| Compound | Symmetry | Method | Remark | Result |
|---|---|---|---|---|
| trigonal IrO6SnSr | No. 163 | HSE06 | - | calculated direct gap Eg^dir 2.02 eV |
| orthorhombic Ag2AlCa | No. 62 | r2SCAN | - | electric field gradient Vzz at Ca 1.42 ×10²¹ V/m²; EFG asymmetry parameter η at the Ca site 0.70; magnitude of the Ca quadrupole coupling constant 1.40 MHz; Ca NQR frequency ν_NQR (highest line) 0.284 MHz; electric field gradient Vzz at Ag -9.06 ×10²¹ V/m²; EFG asymmetry parameter η at the Ag site 0.82 |
| tetragonal CeGe4La | No. 119 | r2SCAN | - | free-carrier plasma frequency 3.73 eV; Fermi velocity vF (rms) 5.44 ×10⁵ m/s; resistivity–mean free path product (ρλ) 20.3 ×10⁻¹⁶ Ω m²; lowest free-carrier plasma energy 3.35 eV; maximum plasma frequency 4.39 eV; resistivity–mean free path product along the best axis 16.2 ×10⁻¹⁶ Ω m² |
| hexagonal GeRhZr | No. 189 | r2SCAN | - | formation energy from the elements -0.99 eV per atom |
| monoclinic BrCCl4Y4 | No. 12 | r2SCAN+rVV10 | - | volume per atom 23.8 Å^3/atom |
| TiV2Te6 | C2/m | r2SCAN+rVV10 | metallic, and in good metals electrons carry most of the heat | Pugh's ratio B/G 1.91; longitudinal wave velocity 3.03 km/s; sound velocity vT (shear mode) 1.68 km/s; average speed of sound 1.88 km/s; Debye temperature TD 188 K; minimum lattice thermal conductivity κ_min 0.40 W/(m·K) |
| tetragonal B2MoNb2 | No. 127 | r2SCAN | - | formation energy from the elements -0.72 eV per atom |
| rhombohedral Cl6RbTc | No. 166 | r2SCAN+rVV10 | - | average imaginary part of the interband relative permittivity (800–2500 nm) 1.5 |